DFT results

At the rev-vdW-DF2 level, adsorbed Al(Me-amd)I2 on IrAl(110) with Al/Ir termination (Me-amd: N,N'-dimethylacetamidinate) (remark: an adsorbate has partly split; some starts fell apart, so it may be short-lived) shows a ΔZPVE on adsorption of 0.04 eV, a q_Bader(ads) of 0.11 e, an adsorption-induced work function shift Δφ for a surface area of 1.02 nm² per adsorbate of -0.95 eV and a harmonic ν_max of the adsorbate of 3046 cm^-1.
At the rev-vdW-DF2 level, F(ads) on RhAl(110), Al/Rh-terminated shows a ΔZPVE on adsorption of 0.04 eV, a q_Bader(ads) of -0.88 e, an adsorption-induced work function shift Δφ for a surface area of 1.01 nm² per adsorbate of 0.39 eV and a harmonic ν_max of the adsorbate of 551 cm^-1.